DFT results

According to ωB97X-D3(BJ), gaseous NiBr2⁻ (doublet, anion of: nickel dibromide) has an ω_1 (harmonic, 4 modes in ascending order) of 72 cm-1, an ω_2 (harmonic, 4 modes in ascending order) of 87 cm-1, an ω_3 (harmonic, 4 modes in ascending order) of 177 cm-1 and an ω_4 (harmonic, 4 modes in ascending order) of 327 cm-1.

At the DFT-r2SCAN level, the complex formed by N in an interstitial position and Ti on the Si site in 4H-SiC (4H polytype, charge -1, Cs symmetry, local vibrational mode: the 4th highest of 4, in a phonon gap) (remark: its lab check passed, but had no case like this) shows a harmonic vibrational frequency of 705 cm-1 and a harmonic LVM frequency (defect nitrogen as ¹⁵N instead of ¹⁴N) of 703 cm-1.

According to RPBE at r2SCAN's lattice, C in an interstitial position in zinc-blende SiGe (an ordered alloy, charge -1, Cs symmetry, local vibrational mode: the highest of 3) has a harmonic mode frequency ω (64-site supercell, Brillouin zone sampled at one point) of 1030 cm-1.

According to r2SCAN+rVV10, the band of the antisymmetric Ge-H stretch of GeH2 bonded to Ge and Si (one mode per cell) at the reacting site after the step Ge2H6(g) → Ge2H5* + H* (at neighbouring atoms of two dimers in one row (bare Si and bare Si)) on (2×1) reconstruction of clean Si(001) (2.4 nm² surface cell) (remark: the product may have lower forms) has a harmonic frequency of 2147 cm-1, an anharmonic frequency (Morse estimate) of 2069 cm-1 and a harmonic frequency with H replaced by D of 1530 cm-1.

At the r2SCAN+rVV10 level, the band of the antisymmetric N-H stretch of weakly hydrogen-bonded NH2 bonded to Si (7 modes per cell) at the reacting site before the step N-H* + HfCl4 → N-HfCl3* + HCl on α-cristobalite SiO2(101) surface with 4.9 NH2/nm² (1.6 nm² surface cell) (remark: such values missed their lab check in r2SCAN+rVV10; one of several forms of this termination) shows a mean harmonic wavenumber weighted by IR intensity of 3591 cm-1 and a harmonic frequency with H replaced by D of 2641 cm-1.

According to r2SCAN+rVV10, the band of the antisymmetric N-H stretch of weakly hydrogen-bonded NH2 bonded to Si (3 modes per cell) at the reacting site before the step N-H* + Si(nPr)Cl3 → N-Si(nPr)Cl2* + HCl on β-Si3N4(0001) with NH2 and NH coverages of 6.0 and 6.0 nm⁻² (1.5 nm² surface cell) (remark: such values missed their lab check in r2SCAN+rVV10) has a mean harmonic wavenumber weighted by IR intensity of 3600 cm-1 and a harmonic frequency with H replaced by D of 2654 cm-1.

According to DFT-r2SCAN, H in an interstitial position in cubic Y2O3 (charge +1, C1 symmetry, local vibrational mode: the 3rd highest of 3, a bend or wag of H across its bond to O) has a harmonic vibrational frequency of 838 cm-1 and a harmonic vibrational frequency with ¹⁸O substituted for ¹⁶O at an O site 0.99 Å from the defect H atom of 837 cm-1.

At the HSE06 at r2SCAN's lattice level, Ga on Al's site next to interstitial H in wurtzite AlN (P63mc) (charge +1, Cs symmetry, local vibrational mode: the only one, mainly a stretch of N-H) (remark: the structure may be metastable in r2SCAN) shows a harmonic vibrational frequency of 3654 cm-1.

At the ωB97X-D3(BJ) level, gaseous ClCO⁺ (singlet, cation of: chloroformyl radical) shows an ω_1 (harmonic, 4 modes in ascending order) of 499 cm-1, an ω_2 (harmonic, 4 modes in ascending order) of 500 cm-1, an ω_3 (harmonic, 4 modes in ascending order) of 832 cm-1 and an ω_4 (harmonic, 4 modes in ascending order) of 2374 cm-1.

According to ωB97X-D3(BJ), gaseous SrI2 (name: strontium diiodide) has an ω_2 (harmonic, 4 modes in ascending order) of 21 cm-1, an ω_3 (harmonic, 4 modes in ascending order) of 130 cm-1 and an ω_4 (harmonic, 4 modes in ascending order) of 237 cm-1.

According to DFT-r2SCAN, the complex formed by Si on the In site and a P antisite on the In site in InP (charge +1, Cs symmetry, local vibrational mode: the 4th highest of 10 found about its light atoms) (remark: the defect has a further local mode, which wasn't calculated; further local modes may be missing) has a harmonic vibrational frequency of 378 cm-1.

At the ωB97X-D3(BJ) level, gaseous YCl2⁺ (singlet, cation of: yttrium dichloride) shows an ω_1 (harmonic, 3 modes in ascending order) of 86 cm-1, an ω_2 (harmonic, 3 modes in ascending order) of 434 cm-1 and an ω_3 (harmonic, 3 modes in ascending order) of 451 cm-1.

At the DFT-PBEsol level, the band of the bend of OH bonded to Al (5 modes per cell) on hydroxylated alpha-Al2O3 (1-102) carrying 4.1 × 10¹⁴ terminal and 4.1 × 10¹⁴ bridging OH per cm² (1.2 nm² surface cell) (remark: such values missed their lab check in r2SCAN+rVV10) shows a mean harmonic wavenumber weighted by IR intensity of 747 cm-1.

According to ωB97X-D3(BJ), gaseous InHFCl (name: chlorofluorohydridoindium) has an ω_1 (harmonic, 6 modes in ascending order) of 133 cm-1, an ω_2 (harmonic, 6 modes in ascending order) of 381 cm-1, an ω_3 (harmonic, 6 modes in ascending order) of 403 cm-1, an ω_4 (harmonic, 6 modes in ascending order) of 456 cm-1, an ω_5 (harmonic, 6 modes in ascending order) of 609 cm-1 and an ω_6 (harmonic, 6 modes in ascending order) of 1965 cm-1.

According to PBEsol at r2SCAN's lattice, the complex formed by H in an interstitial position and F in an interstitial position in bixbyite In2O3 (charge 0, C1 symmetry, local vibrational mode: the highest of 6, mainly a stretch of O-H) has a harmonic vibrational frequency of 3260 cm-1.

At the r2SCAN+rVV10 level, a gain peak (mostly the symmetric Si-H stretch of SiH3 bonded to Ge) in the infrared difference spectrum (after less before, reacting groups only, field normal to the surface, 20 cm-1 line width) of the step SiH4(g) → SiH3* + H* (at two bonded surface atoms (bare Ge and bare Ge)) on otherwise hydrogen-terminated Ge(110) surface (1.4 nm² surface cell) (remark: the product may have lower forms) shows a harmonic frequency of 2195 cm-1.

According to ωB97X-D3(BJ), gaseous CuCl(N2)⁺ (doublet, cation of: chloro(dinitrogen)copper) has an ω_1 (harmonic, 6 modes in ascending order) of 17 cm-1, an ω_2 (harmonic, 6 modes in ascending order) of 225 cm-1, an ω_3 (harmonic, 6 modes in ascending order) of 229 cm-1, an ω_4 (harmonic, 6 modes in ascending order) of 274 cm-1, an ω_5 (harmonic, 6 modes in ascending order) of 376 cm-1 and an ω_6 (harmonic, 6 modes in ascending order) of 2517 cm-1.

According to rev-vdW-DF2, the band of the rock of CH3 bonded to N (the 2nd highest in wavenumber of 3 such; 3 modes per cell) at the reacting site after the step SiMe3(NMe2) → SiMe3* + NMe2* on bare (-111) surface of monoclinic HfO2 (1.3 nm² surface cell) (remark: such values missed their lab check in r2SCAN+rVV10; the product may have lower forms) has a mean harmonic wavenumber weighted by IR intensity of 1091 cm-1.

According to HSE06 at r2SCAN's lattice, the complex formed by H in an interstitial position and Mg on the Zn site in ZnO (charge +1, Cs symmetry, local vibrational mode: the 2nd highest of 7 found about its light atoms, a bend or wag of H across its bond to O) has a harmonic vibrational frequency of 679 cm-1.

According to ωB97X-D3(BJ), gaseous FeF2 (name: iron difluoride) has an ω_1 (harmonic, 4 modes in ascending order) of 138 cm-1, an ω_2 (harmonic, 4 modes in ascending order) of 145 cm-1, an ω_3 (harmonic, 4 modes in ascending order) of 604 cm-1 and an ω_4 (harmonic, 4 modes in ascending order) of 748 cm-1.

At the HSE06 at r2SCAN's lattice level, B on Ga's site next to F on N's site in wurtzite GaN (P63mc) (charge +2, Cs symmetry, local vibrational mode: the highest of 9) shows a harmonic vibrational frequency of 956 cm-1.

According to DFT-r2SCAN, C on the S site in 2H-MoS2 (P63/mmc, No. 194) (2H polytype, at the measured lattice, charge 0, C3v symmetry, local vibrational mode: the highest of 2, 2-fold degenerate) has a harmonic vibrational frequency of 622 cm-1, a harmonic frequency from the reduced set of displacements used to compare functionals of 626 cm-1 and a harmonic LVM frequency (defect carbon as ¹³C instead of ¹²C) of 599 cm-1.

At the ωB97X-D3(BJ) level, gaseous Cu(CO) (name: carbonylcopper) shows an ω_1 (harmonic, 3 modes in ascending order) of 186 cm-1, an ω_2 (harmonic, 3 modes in ascending order) of 278 cm-1 and an ω_3 (harmonic, 3 modes in ascending order) of 2111 cm-1.

At the DFT-r2SCAN level, Si on Ga's site next to interstitial H in beta-Ga2O3 (C2/m) (charge 0, at a 4-fold site of Ga, C1 symmetry, local vibrational mode: the 2nd highest of 5) shows a harmonic vibrational frequency of 1632 cm-1 and an ω_harm (defect H → D) of 1174 cm-1.

According to RPBE at r2SCAN's lattice, Si on As's site next to Si on Ga's site in zinc-blende GaAs (F-43m) (charge 0, C3v symmetry, local vibrational mode: the 3rd highest of 4, 2-fold degenerate) has a harmonic mode frequency ω (64-site supercell, Brillouin zone sampled at one point) of 361 cm-1.

At the RPBE at r2SCAN's lattice level, the complex formed by N on the O site and Ga on the Hf site in HfZrO4 (Pc, No. 7) (polar orthorhombic phase, Hf and Zr in alternate (001) planes, charge +2, at a 4-fold site of O, C1 symmetry, local vibrational mode: the only one) (remark: its lab check passed, but had no case like this) shows a harmonic vibrational frequency of 918 cm-1.

According to HSE06 at r2SCAN's lattice, the complex formed by H in an interstitial position and Si on the Zr site in monoclinic ZrO2 (charge +1, C1 symmetry, local vibrational mode: the 3rd highest of 6, mainly a stretch of O-Si) (remark: its lab check passed, but had no case like this) has a harmonic vibrational frequency of 953 cm-1.